Calculated properties

* a-SiO2 with 4.1 surface OH sites per nm², band of the rock of CH3 bonded to C (mixed with the rock of CH2 bonded to C and O; the highest in wavenumber of 3 such; one mode per cell) at the reacting site after the step O-H* + SiMe3(OEt) → O-SiMe2(OEt)* + CH4, 1.5 nm² cell: DFT-PBEsol (remark: such values missed their lab check in r2SCAN+rVV10; one small patch, and a learned potential made the glass; the product may have lower forms) harmonic wavenumber 1149 cm-1